{"compound": "FePt3Ni8", "space_group": "P2/m", "system": "neutral Fe-on-Pt antisite (next to 2 Fe and 10 Ni), 24-atom cell", "method": "HSE06", "DOS within ~0.4 eV of EF [states/eV per atom]": 0.258, "DOS spin polarization near EF [%]": -35.35, "net spin magnetisation per cell [μ_B]": 26.72, "max. atomic spin moment ms [μ_B]": 3.515}
{"compound": "Co2Al5", "space_group": "P6_3/mmc", "system": "Mn dopant on a Co site (6-fold site), substitution level 1/8", "method": "vdW-DF-C09", "DOS within ~0.4 eV of EF [states/eV per atom]": 0.398, "DOS spin polarization near EF [%]": -8.20, "net spin magnetisation per cell [μ_B]": 1.14, "max. atomic spin moment ms [μ_B]": 0.880}
{"compound": "La2Au3AgAl4", "space_group": "P-4m2", "method": "HSE06", "DOS within ~0.4 eV of EF [states/eV per atom]": 0.436}
{"compound": "Mn2Fe4CoNiPd4", "space_group": "Pmm2", "method": "HSE06", "DOS within ~0.4 eV of EF [states/eV per atom]": 0.358, "DOS spin polarization near EF [%]": -45.15, "max. atomic spin moment ms [μ_B]": 4.072}
{"compound": "Na2TcI6", "space_group": "R-3", "method": "optB86b-vdW", "DOS within ~0.4 eV of EF [states/eV per atom]": 0.843}
{"compound": "FeCo2NiB4", "space_group": "Pm", "system": "Ga dopant on a B site (site 3 of 4), substitution level 1/16", "method": "PBEsol", "DOS within ~0.4 eV of EF [states/eV per atom]": 0.409}
{"compound": "Sc4Ni2ZnGa", "space_group": "R-3m", "system": "Pt dopant on a Ni site, substitution level 1/8", "method": "optPBE-vdW", "DOS within ~0.4 eV of EF [states/eV per atom]": 0.735}
{"compound": "La8SnBi3Te4", "space_group": "R-3m", "method": "HSE06", "DOS within ~0.4 eV of EF [states/eV per atom]": 0.332}
{"compound": "Sc3As2Te", "space_group": "P6_3/mmc", "system": "neutral As vacancy defect, 48 atoms/cell", "method": "HSE12", "DOS within ~0.4 eV of EF [states/eV per atom]": 0.272}
{"compound": "face-centered cubic cobalt", "system": "substitutional Hf atom, substitution level 1/27", "method": "vdW-DF-cx", "DOS within ~0.4 eV of EF [states/eV per atom]": 1.201, "DOS spin polarization near EF [%]": -63.88, "net spin magnetisation per cell [μ_B]": 39.83, "max. atomic spin moment ms [μ_B]": 1.668}
{"compound": "Ta2CuAl5", "space_group": "P4/mmm", "system": "Au dopant on a Cu site, substitution level 1/4", "method": "HSE03", "DOS within ~0.4 eV of EF [states/eV per atom]": 0.434}
{"compound": "Si4C", "space_group": "C2/m", "system": "neutral Si vacancy defect (site 3 of 4), 30 atoms/cell", "method": "HSE06", "DOS within ~0.4 eV of EF [states/eV per atom]": 0.127}
{"compound": "V9Se8", "space_group": "P1", "method": "HSE06", "DOS within ~0.4 eV of EF [states/eV per atom]": 0.318}
{"compound": "Sr2IrCu3Ga4", "space_group": "P-4m2", "system": "neutral Xe at an interstitial site, 30 atoms/cell", "method": "r2SCAN+SOC", "DOS within ~0.4 eV of EF [states/eV per atom]": 0.409}
{"compound": "TiMo2Mn", "space_group": "F-43m", "system": "Fe dopant on a Mn site, substitution level 1/8", "method": "HISS", "DOS within ~0.4 eV of EF [states/eV per atom]": 0.627}
{"compound": "HfNbZn2", "space_group": "P4/mmm", "system": "neutral Hf vacancy defect, 32 atoms/cell", "method": "vdW-DF-C09", "DOS within ~0.4 eV of EF [states/eV per atom]": 0.717}
{"compound": "NbPt5Pd2", "space_group": "I4/mmm", "system": "neutral Nb-on-Pd antisite, 32-atom cell", "method": "PBEsol", "DOS within ~0.4 eV of EF [states/eV per atom]": 0.779}
{"compound": "Y4CoCu3", "space_group": "Pmm2", "system": "Pd dopant on a Cu site (site 3 of 3), substitution level 1/12", "method": "r2SCAN+rVV10", "DOS within ~0.4 eV of EF [states/eV per atom]": 0.787}
{"compound": "A15 Ta3Au", "system": "Nb dopant on an Au site, with 25% niobium", "method": "PBEsol", "DOS within ~0.4 eV of EF [states/eV per atom]": 0.871}
{"compound": "In3Au3PdSn2", "space_group": "P3m1", "system": "Cd substituting for Sn (10-fold site), 1 in 8", "method": "PBEsol", "DOS within ~0.4 eV of EF [states/eV per atom]": 0.338}
{"compound": "La4AlSn3", "space_group": "Pmm2", "method": "HSE06", "DOS within ~0.4 eV of EF [states/eV per atom]": 0.666}
{"compound": "Ti2ZnN", "space_group": "P63/mmc", "system": "Bi substituting for Ti, 25% Bi", "method": "LDA", "DOS within ~0.4 eV of EF [states/eV per atom]": 0.482}
{"compound": "Cu2Sb2Se5", "system": "neutral antisite Se on the Cu sublattice in a sheet, 36 atoms/cell", "method": "vdW-DF", "DOS within ~0.4 eV of EF [states/eV per atom]": 0.510}
{"compound": "GeSi2C2Sn", "space_group": "Pmm2", "method": "LDA", "DOS within ~0.4 eV of EF [states/eV per atom]": 0.168}